DFT (r2SCAN) predicts that tetragonal CuAu5Si (#123) has an unscreened free-carrier plasma energy ħω_p of 7.44 eV, a smallest principal Drude plasma energy ħω_p of 7.21 eV, a plasmonic FOM (−Re ε/Im ε) at 633 nm of 1.7, a solar absorptance at zero transmittance of 23 %, a luminous transmittance of a 10 nm thick film of 40 % and a width of the hyperbolic region of 0.00 eV.
DFT (r2SCAN) predicts that hexagonal Zr (#194) has an unscreened free-carrier plasma energy ħω_p of 4.75 eV, a smallest principal Drude plasma energy ħω_p of 4.01 eV, a lowest volume plasmon energy Ep of 7.97 eV, a plasmonic FOM (−Re ε/Im ε) at 633 nm of 0.19, a solar absorptance at zero transmittance of 36 % and a luminous transmittance of a 10 nm thick film of 23 %.
r2SCAN+rVV10 gives orthorhombic Ca2Ge2Bi (#65) an unscreened free-carrier plasma energy ħω_p of 4.37 eV, a smallest principal Drude plasma energy ħω_p of 4.11 eV, a lowest volume plasmon energy Ep of 13.64 eV, a solar absorptance at zero transmittance of 50 %, a luminous transmittance of a 10 nm thick film of 33 % and a width of the hyperbolic region of 0.00 eV.
DFT (r2SCAN) predicts that Sc2ZnIn2 (Amm2) has an unscreened free-carrier plasma energy ħω_p of 4.11 eV, a smallest principal Drude plasma energy ħω_p of 3.33 eV, a lowest volume plasmon energy Ep of 13.00 eV, a solar absorptance at zero transmittance of 46 %, a luminous transmittance of a 10 nm thick film of 26 % and a width of the hyperbolic region of 0.00 eV.
DFT (r2SCAN) predicts that Mg2Pd3Cu2 (C2/m) has an unscreened free-carrier plasma energy ħω_p of 6.53 eV, a smallest principal Drude plasma energy ħω_p of 6.22 eV, a plasmonic FOM (−Re ε/Im ε) at 633 nm of 0.57, a solar absorptance at zero transmittance of 30 %, a luminous transmittance of a 10 nm thick film of 34 % and a width of the hyperbolic region of 0.00 eV.
DFT (r2SCAN) predicts that monoclinic CuP2 (#15) has an unscreened free-carrier plasma energy ħω_p of 4.48 eV, a smallest principal Drude plasma energy ħω_p of 2.91 eV, a solar absorptance at zero transmittance of 53 %, a luminous transmittance of a 10 nm thick film of 29 %, a width of the hyperbolic region of 0.14 eV and an average interband ε₂ between 800 and 2500 nm of 12.
DFT (r2SCAN) gives rhombohedral Ba3Cu2Al7 (#166) an unscreened free-carrier plasma energy ħω_p of 4.23 eV, a smallest principal Drude plasma energy ħω_p of 4.15 eV, a lowest volume plasmon energy Ep of 11.58 eV, a plasmonic FOM (−Re ε/Im ε) at 633 nm of 0.31, a solar absorptance at zero transmittance of 36 % and a luminous transmittance of a 10 nm thick film of 23 %.
DFT (r2SCAN) predicts that Cu2ZnSi (R-3m) has an unscreened free-carrier plasma energy ħω_p of 6.72 eV, a smallest principal Drude plasma energy ħω_p of 6.14 eV, a lowest volume plasmon energy Ep of 16.60 eV, a plasmonic FOM (−Re ε/Im ε) at 633 nm of 0.81, a solar absorptance at zero transmittance of 26 % and a luminous transmittance of a 10 nm thick film of 15 %.
DFT (r2SCAN) predicts that Ru2MoSi (P4/mmm) has an unscreened free-carrier plasma energy ħω_p of 6.31 eV, a smallest principal Drude plasma energy ħω_p of 4.21 eV, a solar absorptance at zero transmittance of 40 %, a luminous transmittance of a 10 nm thick film of 12 %, a width of the hyperbolic region of 0.00 eV and an average interband ε₂ between 800 and 2500 nm of 19.
r2SCAN+rVV10 gives orthorhombic La3Bi2Se (#71) an unscreened free-carrier plasma energy ħω_p of 3.24 eV, a smallest principal Drude plasma energy ħω_p of 3.11 eV, a lowest volume plasmon energy Ep of 0.97 eV, a photon-energy span of the clear window above the plasmon of 0.21 eV, a solar absorptance at zero transmittance of 64 % and a luminous transmittance of a 10 nm thick film of 43 %.
DFT (r2SCAN) gives orthorhombic Y3Au2Zn2Si4 (#71) an unscreened free-carrier plasma energy ħω_p of 3.56 eV, a smallest principal Drude plasma energy ħω_p of 2.50 eV, a lowest volume plasmon energy Ep of 15.00 eV, a solar absorptance at zero transmittance of 49 %, a luminous transmittance of a 10 nm thick film of 25 % and a width of the hyperbolic region of 0.00 eV.
DFT (r2SCAN) predicts that rhombohedral Co2Ni3 (#166) has an unscreened free-carrier plasma energy ħω_p of 7.25 eV, a smallest principal Drude plasma energy ħω_p of 6.22 eV, a lowest volume plasmon energy Ep of 11.71 eV, a plasmonic FOM (−Re ε/Im ε) at 633 nm of 0.53, a solar absorptance at zero transmittance of 27 % and a luminous transmittance of a 10 nm thick film of 19 %.
r2SCAN+U predicts that rutile CrO2 has an unscreened free-carrier plasma energy ħω_p of 2.07 eV, a smallest principal Drude plasma energy ħω_p of 1.80 eV, a lowest volume plasmon energy Ep of 10.29 eV, a solar absorptance at zero transmittance of 68 %, a luminous transmittance of a 10 nm thick film of 81 % and a width of the hyperbolic region of 0.00 eV. As measured, CrO2 (rutile, P42/mnm) has a plasma energy of 2 eV (film, approximate, decoupled (unscreened) plasma energy, optical reflectivity).
DFT (r2SCAN) predicts that monoclinic Ba2Pd6SbTe (#12) has an unscreened free-carrier plasma energy ħω_p of 2.70 eV, a smallest principal Drude plasma energy ħω_p of 2.46 eV, a lowest volume plasmon energy Ep of 21.24 eV, a solar absorptance at zero transmittance of 52 %, a luminous transmittance of a 10 nm thick film of 31 % and a width of the hyperbolic region of 0.00 eV.
DFT (r2SCAN) gives cubic Y3InB (#221) an unscreened free-carrier plasma energy ħω_p of 2.90 eV, a lowest volume plasmon energy Ep of 12.99 eV, a solar absorptance at zero transmittance of 53 %, a luminous transmittance of a 10 nm thick film of 40 % and an average interband ε₂ between 800 and 2500 nm of 19.
DFT (r2SCAN) predicts that ScMgPdPt (F-43m) has an unscreened free-carrier plasma energy ħω_p of 6.28 eV, a lowest volume plasmon energy Ep of 11.11 eV, a plasmonic FOM (−Re ε/Im ε) at 633 nm of 1.1, a solar absorptance at zero transmittance of 30 %, a luminous transmittance of a 10 nm thick film of 48 % and an average interband ε₂ between 800 and 2500 nm of 33.
DFT (r2SCAN) predicts that tetragonal La2ZnGa4Al3 (#115) has an unscreened free-carrier plasma energy ħω_p of 4.33 eV, a smallest principal Drude plasma energy ħω_p of 3.17 eV, a lowest volume plasmon energy Ep of 13.46 eV, a plasmonic FOM (−Re ε/Im ε) at 633 nm of 0.09, a solar absorptance at zero transmittance of 37 % and a luminous transmittance of a 10 nm thick film of 16 %.
r2SCAN+rVV10 predicts that tetragonal Y4PTe3 (#139) has an unscreened free-carrier plasma energy ħω_p of 4.40 eV, a smallest principal Drude plasma energy ħω_p of 2.42 eV, a lowest volume plasmon energy Ep of 1.86 eV, a photon-energy span of the clear window above the plasmon of 0.00 eV, a solar absorptance at zero transmittance of 51 % and a luminous transmittance of a 10 nm thick film of 76 %.
DFT (r2SCAN) predicts that CaPt7Sb2P2 (I4/mmm) has an unscreened free-carrier plasma energy ħω_p of 4.05 eV, a smallest principal Drude plasma energy ħω_p of 3.44 eV, a lowest volume plasmon energy Ep of 15.76 eV, a plasmonic FOM (−Re ε/Im ε) at 633 nm of 0.05, a solar absorptance at zero transmittance of 38 % and a luminous transmittance of a 10 nm thick film of 17 %.
DFT (r2SCAN) predicts that hexagonal Nb5Ga4 (#193) has an unscreened free-carrier plasma energy ħω_p of 2.62 eV, a smallest principal Drude plasma energy ħω_p of 2.43 eV, a lowest volume plasmon energy Ep of 18.94 eV, a plasmonic FOM (−Re ε/Im ε) at 633 nm of 0.03, a solar absorptance at zero transmittance of 43 % and a luminous transmittance of a 10 nm thick film of 23 %.
r2SCAN+rVV10 gives orthorhombic Sn4Sb3Se (#65) an unscreened free-carrier plasma energy ħω_p of 6.53 eV, a smallest principal Drude plasma energy ħω_p of 6.30 eV, a lowest volume plasmon energy Ep of 15.03 eV, a plasmonic FOM (−Re ε/Im ε) at 633 nm of 0.64, a solar absorptance at zero transmittance of 23 % and a luminous transmittance of a 10 nm thick film of 12 %.
DFT (r2SCAN) predicts that trigonal Ba3ScTi2O9 (#164) has an unscreened free-carrier plasma energy ħω_p of 1.43 eV, a smallest principal Drude plasma energy ħω_p of 1.07 eV, a lowest volume plasmon energy Ep of 0.92 eV, a photon-energy span of the clear window above the plasmon of 2.47 eV, a solar absorptance at zero transmittance of 84 % and a luminous transmittance of a 10 nm thick film of 93 %.
DFT (r2SCAN) gives monoclinic Mg4Rh2Bi5 (#10) an unscreened free-carrier plasma energy ħω_p of 5.65 eV, a smallest principal Drude plasma energy ħω_p of 3.30 eV, a lowest volume plasmon energy Ep of 13.77 eV, a plasmonic FOM (−Re ε/Im ε) at 633 nm of 0.72, a solar absorptance at zero transmittance of 29 % and a luminous transmittance of a 10 nm thick film of 27 %.
DFT (r2SCAN) gives tetragonal NdRu2Si2 (#139) an unscreened free-carrier plasma energy ħω_p of 4.70 eV, a smallest principal Drude plasma energy ħω_p of 4.00 eV, a lowest volume plasmon energy Ep of 17.00 eV, a solar absorptance at zero transmittance of 49 %, a luminous transmittance of a 10 nm thick film of 30 % and a width of the hyperbolic region of 0.00 eV.
DFT (r2SCAN) predicts that hexagonal MgZrAu2Ga2 (#187) has an unscreened free-carrier plasma energy ħω_p of 4.41 eV, a lowest volume plasmon energy Ep of 13.82 eV, a solar absorptance at zero transmittance of 47 %, a luminous transmittance of a 10 nm thick film of 30 %, a width of the hyperbolic region of 0.00 eV and an average interband ε₂ between 800 and 2500 nm of 25.
DFT (r2SCAN) gives tetragonal Ca2Cu4AgGe3 (#115) an unscreened free-carrier plasma energy ħω_p of 4.95 eV, a smallest principal Drude plasma energy ħω_p of 3.85 eV, a lowest volume plasmon energy Ep of 13.47 eV, a plasmonic FOM (−Re ε/Im ε) at 633 nm of 0.84, a solar absorptance at zero transmittance of 36 % and a luminous transmittance of a 10 nm thick film of 42 %.
DFT (r2SCAN) predicts that cubic MgCoNiAl (#216) has an unscreened free-carrier plasma energy ħω_p of 4.39 eV, a lowest volume plasmon energy Ep of 16.28 eV, a plasmonic FOM (−Re ε/Im ε) at 633 nm of 0.43, a solar absorptance at zero transmittance of 42 %, a luminous transmittance of a 10 nm thick film of 31 % and an average interband ε₂ between 800 and 2500 nm of 27.
DFT (r2SCAN) gives hexagonal YPt2Al (#194) an unscreened free-carrier plasma energy ħω_p of 4.92 eV, a smallest principal Drude plasma energy ħω_p of 4.37 eV, a lowest volume plasmon energy Ep of 13.56 eV, a plasmonic FOM (−Re ε/Im ε) at 633 nm of 0.47, a solar absorptance at zero transmittance of 39 % and a luminous transmittance of a 10 nm thick film of 40 %.
DFT (r2SCAN) gives Mg6NiBi2 (P-62m) an unscreened free-carrier plasma energy ħω_p of 4.09 eV, a smallest principal Drude plasma energy ħω_p of 1.01 eV, a lowest volume plasmon energy Ep of 11.89 eV, a threshold photon energy ħω_ib for interband absorption of 0.31 eV, a solar absorptance at zero transmittance of 39 % and a luminous transmittance of a 10 nm thick film of 13 %.
DFT (r2SCAN) gives SmAgAs2 (Pnma) an unscreened free-carrier plasma energy ħω_p of 2.36 eV, a smallest principal Drude plasma energy ħω_p of 0.76 eV, a lowest volume plasmon energy Ep of 14.94 eV, a solar absorptance at zero transmittance of 53 %, a luminous transmittance of a 10 nm thick film of 23 % and a width of the hyperbolic region of 0.02 eV.
DFT (r2SCAN) gives rhombohedral Ti4Rh3 (#148) an unscreened free-carrier plasma energy ħω_p of 2.92 eV, a smallest principal Drude plasma energy ħω_p of 2.67 eV, a lowest volume plasmon energy Ep of 10.64 eV, a plasmonic FOM (−Re ε/Im ε) at 633 nm of 0.40, a solar absorptance at zero transmittance of 37 % and a luminous transmittance of a 10 nm thick film of 27 %.
DFT (r2SCAN) gives Mg5Ag4Al (P4/mmm) an unscreened free-carrier plasma energy ħω_p of 7.31 eV, a smallest principal Drude plasma energy ħω_p of 7.04 eV, a lowest volume plasmon energy Ep of 9.00 eV, a plasmonic FOM (−Re ε/Im ε) at 633 nm of 1.3, a solar absorptance at zero transmittance of 18 % and a luminous transmittance of a 10 nm thick film of 21 %.